Calculated properties

Sr2ZnAl3 in Cm, #8 | r²SCAN | bare Drude plasma energy 3.34 eV | minimum Drude plasma frequency over polarization directions 2.90 eV | lowest plasmon energy ħω_pl 11.83 eV | absorptance averaged over the solar spectrum in the opaque limit 44 % | light transmittance τ_v of a 10 nm layer 17 % | hyperbolic spectral bandwidth Δ(ħω) 0.00 eV
C10H8Br4Cu2S8 in P21/c, #14 | r2SCAN+rVV10 | bare Drude plasma energy 0.49 eV | minimum Drude plasma frequency over polarization directions 0.30 eV | lowest plasmon energy ħω_pl 0.96 eV | transparency window width above the plasmon energy 0.15 eV | absorptance averaged over the solar spectrum in the opaque limit 84 % | light transmittance τ_v of a 10 nm layer 88 %
Sr2Rh3Sn4 in Fmmm, #69 | r²SCAN | bare Drude plasma energy 3.54 eV | minimum Drude plasma frequency over polarization directions 2.88 eV | lowest plasmon energy ħω_pl 12.39 eV | plasmonic quality factor −ε_1/ε_2 at 633 nm 0.01 | absorptance averaged over the solar spectrum in the opaque limit 43 % | light transmittance τ_v of a 10 nm layer 23 %
TaV8W3 in P3m1, #156 | r²SCAN | bare Drude plasma energy 3.31 eV | minimum Drude plasma frequency over polarization directions 2.74 eV | lowest plasmon energy ħω_pl 22.81 eV | absorptance averaged over the solar spectrum in the opaque limit 40 % | light transmittance τ_v of a 10 nm layer 11 % | hyperbolic spectral bandwidth Δ(ħω) 0.00 eV
Rh4AgIn5 in P4/mmm, #123 | r²SCAN | bare Drude plasma energy 4.90 eV | minimum Drude plasma frequency over polarization directions 4.63 eV | lowest plasmon energy ħω_pl 13.13 eV | plasmonic quality factor −ε_1/ε_2 at 633 nm 0.19 | absorptance averaged over the solar spectrum in the opaque limit 41 % | light transmittance τ_v of a 10 nm layer 32 %
TiAg3Zn12 in P4/mmm | r²SCAN | bare Drude plasma energy 5.27 eV | minimum Drude plasma frequency over polarization directions 3.10 eV | lowest plasmon energy ħω_pl 12.50 eV | plasmonic quality factor −ε_1/ε_2 at 633 nm 0.52 | absorptance averaged over the solar spectrum in the opaque limit 26 % | light transmittance τ_v of a 10 nm layer 13 %
UPuRuPd in F-43m, #216 | r²SCAN | bare Drude plasma energy 1.38 eV | lowest plasmon energy ħω_pl 14.07 eV | plasmonic quality factor −ε_1/ε_2 at 633 nm 0.02 | absorptance averaged over the solar spectrum in the opaque limit 34 % | light transmittance τ_v of a 10 nm layer 10 % | interband ε_2 averaged over 800–2500 nm 65
BaMgAgBi2 in I-4m2, #119 | r2SCAN+rVV10 | bare Drude plasma energy 3.46 eV | minimum Drude plasma frequency over polarization directions 2.91 eV | lowest plasmon energy ħω_pl 10.15 eV | absorptance averaged over the solar spectrum in the opaque limit 56 % | light transmittance τ_v of a 10 nm layer 36 % | hyperbolic spectral bandwidth Δ(ħω) 0.00 eV
BaMg2ZnGe in I4mm | r²SCAN | bare Drude plasma energy 3.78 eV | minimum Drude plasma frequency over polarization directions 3.42 eV | lowest plasmon energy ħω_pl 11.05 eV | plasmonic quality factor −ε_1/ε_2 at 633 nm 0.16 | absorptance averaged over the solar spectrum in the opaque limit 47 % | light transmittance τ_v of a 10 nm layer 27 %
ScMg4Pd5 in P4/mmm, #123 | r²SCAN | bare Drude plasma energy 5.85 eV | minimum Drude plasma frequency over polarization directions 5.12 eV | lowest plasmon energy ħω_pl 13.09 eV | plasmonic quality factor −ε_1/ε_2 at 633 nm 0.83 | absorptance averaged over the solar spectrum in the opaque limit 29 % | light transmittance τ_v of a 10 nm layer 39 %
MoIr2Zn in P4/mmm, #123 | r²SCAN | bare Drude plasma energy 6.90 eV | minimum Drude plasma frequency over polarization directions 6.49 eV | lowest plasmon energy ħω_pl 13.15 eV | plasmonic quality factor −ε_1/ε_2 at 633 nm 0.09 | absorptance averaged over the solar spectrum in the opaque limit 35 % | light transmittance τ_v of a 10 nm layer 13 %
LaAgZnGa2 in I-4m2, #119 | r²SCAN | bare Drude plasma energy 5.48 eV | minimum Drude plasma frequency over polarization directions 5.12 eV | lowest plasmon energy ħω_pl 12.75 eV | absorptance averaged over the solar spectrum in the opaque limit 41 % | light transmittance τ_v of a 10 nm layer 27 % | hyperbolic spectral bandwidth Δ(ħω) 0.00 eV
Ca2LaMgN in P4/mmm | r2SCAN+rVV10 | bare Drude plasma energy 2.25 eV | minimum Drude plasma frequency over polarization directions 2.05 eV | lowest plasmon energy ħω_pl 7.08 eV | absorptance averaged over the solar spectrum in the opaque limit 55 % | light transmittance τ_v of a 10 nm layer 36 % | hyperbolic spectral bandwidth Δ(ħω) 0.00 eV
ZrSn2 in P6222, #180 | r²SCAN | bare Drude plasma energy 4.37 eV | minimum Drude plasma frequency over polarization directions 4.11 eV | lowest plasmon energy ħω_pl 15.35 eV | absorptance averaged over the solar spectrum in the opaque limit 42 % | light transmittance τ_v of a 10 nm layer 18 % | hyperbolic spectral bandwidth Δ(ħω) 0.00 eV
VCrIrPt in Pmmm, #47 | r²SCAN | bare Drude plasma energy 5.30 eV | minimum Drude plasma frequency over polarization directions 4.85 eV | lowest plasmon energy ħω_pl 12.02 eV | absorptance averaged over the solar spectrum in the opaque limit 39 % | light transmittance τ_v of a 10 nm layer 11 % | hyperbolic spectral bandwidth Δ(ħω) 0.00 eV
Sr7Ca in Fm-3m | r²SCAN | bare Drude plasma energy 3.26 eV | lowest plasmon energy ħω_pl 4.29 eV | transparency window width above the plasmon energy 0.16 eV | plasmonic quality factor −ε_1/ε_2 at 633 nm 1.6 | absorptance averaged over the solar spectrum in the opaque limit 31 % | light transmittance τ_v of a 10 nm layer 62 %
ScZn4Ga2 in Cmmm, #65 | r²SCAN | bare Drude plasma energy 5.84 eV | minimum Drude plasma frequency over polarization directions 5.70 eV | lowest plasmon energy ħω_pl 13.59 eV | plasmonic quality factor −ε_1/ε_2 at 633 nm 0.01 | absorptance averaged over the solar spectrum in the opaque limit 35 % | light transmittance τ_v of a 10 nm layer 14 %
BaRhAl6 in P4/mmm, #123 | r²SCAN | bare Drude plasma energy 4.86 eV | minimum Drude plasma frequency over polarization directions 3.37 eV | lowest plasmon energy ħω_pl 12.84 eV | plasmonic quality factor −ε_1/ε_2 at 633 nm 0.12 | absorptance averaged over the solar spectrum in the opaque limit 39 % | light transmittance τ_v of a 10 nm layer 30 %
La2Pt2Cu in C2/m | r²SCAN | bare Drude plasma energy 2.98 eV | minimum Drude plasma frequency over polarization directions 2.57 eV | lowest plasmon energy ħω_pl 11.12 eV | plasmonic quality factor −ε_1/ε_2 at 633 nm 0.01 | absorptance averaged over the solar spectrum in the opaque limit 45 % | light transmittance τ_v of a 10 nm layer 31 %
LaNi3 in R-3m, #166 | r²SCAN | bare Drude plasma energy 4.41 eV | minimum Drude plasma frequency over polarization directions 2.69 eV | lowest plasmon energy ħω_pl 8.84 eV | plasmonic quality factor −ε_1/ε_2 at 633 nm 0.07 | absorptance averaged over the solar spectrum in the opaque limit 40 % | light transmittance τ_v of a 10 nm layer 26 %
Y2ZnIn in Fm-3m | r²SCAN | bare Drude plasma energy 3.42 eV | lowest plasmon energy ħω_pl 12.56 eV | absorptance averaged over the solar spectrum in the opaque limit 45 % | light transmittance τ_v of a 10 nm layer 21 % | interband ε_2 averaged over 800–2500 nm 23
La2MgCu4Si3 in P-4m2, #115 | r²SCAN | bare Drude plasma energy 4.13 eV | minimum Drude plasma frequency over polarization directions 3.64 eV | lowest plasmon energy ħω_pl 14.12 eV | absorptance averaged over the solar spectrum in the opaque limit 46 % | light transmittance τ_v of a 10 nm layer 28 % | hyperbolic spectral bandwidth Δ(ħω) 0.00 eV
CrB-type ThIr | r²SCAN | bare Drude plasma energy 5.73 eV | minimum Drude plasma frequency over polarization directions 5.00 eV | lowest plasmon energy ħω_pl 13.90 eV | absorptance averaged over the solar spectrum in the opaque limit 42 % | light transmittance τ_v of a 10 nm layer 18 % | hyperbolic spectral bandwidth Δ(ħω) 0.00 eV
Ti2MoAl in P4/mmm, #123 | r²SCAN | bare Drude plasma energy 4.14 eV | minimum Drude plasma frequency over polarization directions 3.47 eV | lowest plasmon energy ħω_pl 18.60 eV | absorptance averaged over the solar spectrum in the opaque limit 43 % | light transmittance τ_v of a 10 nm layer 16 % | hyperbolic spectral bandwidth Δ(ħω) 0.00 eV